Computed values

Q: What does B2GP-PLYP-D3(BJ)//ωB97X-D3(BJ) give for the gas-phase dissociation SnCp2 → SnCp + Cp (remark: not checked against measurements)?
A: The bond cleavage energy at 0 K is 2.89 eV.

Task: estimate the r²SCAN-D4//ωB97X-D3(BJ) result for the removal of one hydrogen atom from an isolated InH(NH$_{2}$)$_{2}$ molecule to leave In(NH$_{2}$)$_{2}$ (remark: not checked against measurements).
Answer: bond cleavage energy at 0 K 2.86 eV

Task: estimate the B2GP-PLYP-D3(BJ)//ωB97X-D3(BJ) result for vapor-phase Ti(SiH$_{3}$)$_{4}$ splitting into neutral Ti(SiH$_{3}$)$_{3}$ and SiH$_{3}$ fragments (remark: not checked against measurements).
Answer: bond cleavage energy at 0 K 1.95 eV

Q: What does ωB97M-V//ωB97X-D3(BJ) give for the gas-phase dissociation MoCl4(OEt) → MoCl4 + OEt (remark: not checked against measurements; a structure keeps a stray imaginary mode)?
A: The bond cleavage energy at 0 K is 2.16 eV.

Task: estimate the CCSD(T)//ωB97X-D3(BJ) result for the gas-phase dissociation GaMe2(SiH3) → GaMe(SiH3) + CH3 (remark: not checked against measurements).
Answer: bond cleavage energy at 0 K 3.17 eV

Task: estimate the r²SCAN-D4//ωB97X-D3(BJ) result for the gas-phase dissociation phenol → OPh + H (remark: not checked against measurements).
Answer: bond cleavage energy at 0 K 3.50 eV

Task: estimate the CCSD(T)//ωB97X-D3(BJ) result for the removal of one chlorine atom from an isolated GaCl$_{3}$(CO) molecule to leave GaCl$_{2}$(CO) (remark: not checked against measurements).
Answer: bond cleavage energy at 0 K 4.32 eV

Task: estimate the CCSD(T)//ωB97X-D3(BJ) result for the gas-phase dissociation Se(SMe)2 → Se(SMe) + SMe (remark: not checked against measurements).
Answer: bond cleavage energy at 0 K 2.11 eV

Q: What does ωB97M-V//ωB97X-D3(BJ) give for the gas-phase dissociation Nb(vinyl)Cl4 → NbCl4 + C2H3 (remark: not checked against measurements)?
A: The bond cleavage energy at 0 K is 1.90 eV.

Q: What does r²SCAN-D4//ωB97X-D3(BJ) give for the gas-phase dissociation AlMe2(CH2Ph) → AlMe(CH2Ph) + CH3 (remark: not checked against measurements)?
A: The bond cleavage energy at 0 K is 3.26 eV.

Task: estimate the B2GP-PLYP-D3(BJ)//ωB97X-D3(BJ) result for the removal of one hydrogen atom from an isolated GeHF molecule to leave GeF (remark: not checked against measurements).
Answer: bond cleavage energy at 0 K 2.74 eV

Q: What does PBE0-D3(BJ)//ωB97X-D3(BJ) give for vapor-phase Sc(NH$_{2}$)$_{2}$ splitting into neutral Sc(NH$_{2}$) and NH$_{2}$ fragments (remark: not checked against measurements)?
A: The bond cleavage energy at 0 K is 3.92 eV.

Q: What does PBE0-D3(BJ)//ωB97X-D3(BJ) give for the gas-phase dissociation GeH2(iPr) → GeH(iPr) + H (remark: not checked against measurements)?
A: The bond cleavage energy at 0 K is 2.42 eV.

Task: estimate the B2GP-PLYP-D3(BJ)//ωB97X-D3(BJ) result for the gas-phase dissociation Ta(NH2) → Ta + NH2 (remark: not checked against measurements; spin-contaminated; an atom's spin-orbit lowering may be too small).
Answer: bond cleavage energy at 0 K 3.90 eV

Q: What does r²SCAN-D4//ωB97X-D3(BJ) give for the gas-phase dissociation CH2FI → CHFI + H (remark: not checked against measurements)?
A: The bond cleavage energy at 0 K is 3.97 eV.

Q: What does PBE0-D3(BJ)//ωB97X-D3(BJ) give for vapor-phase GeCl(NH$_{2}$)$_{2}$ splitting into neutral GeCl(NH$_{2}$) and NH$_{2}$ fragments (remark: not checked against measurements)?
A: The bond cleavage energy at 0 K is 1.47 eV.